| formula | symmetry | case | functional | remark | result |
|---|---|---|---|---|---|
| SnSiC | P-3m1 | - | HSE12s | - | shear modulus (Hill average) 77.29 GPa; Young's modulus (Hill average) 188.3 GPa; elastic constant C11 232.6 GPa; elastic constant C12 51.41 GPa; elastic constant C13 38.96 GPa; elastic constant C33 279.5 GPa |
| niobium vanadium oxide (NbVO5) | Pmn2_1 | +0.8% biaxial strain in the (001) plane | r2SCAN meta-GGA | - | lattice constant a 3.729 Å; lattice constant b 4.061 Å; lattice constant c 12.24 Å; density 4.011 g/cm³; mean distance to the nearest neighbour 1.761 Å; shortest distance from V to its first shell of neighbours 1.581 Å |
| Na2LaBiTe2S2 | P2/m | - | PET-OMat-S (machine-learned potential) | doubtful: the cell and its end members may not have kept one structure | energy of mixing from Na2LaBiTe4 and Na2LaBiS4 in the P2/m structure 27.59 meV/atom |
| AgBrCl | P21/m | -1% uniaxial strain along [010] | r²SCAN+D3(BJ) | - | lowest optical phonon at the zone centre (negative if imaginary) 29.27 cm⁻¹ |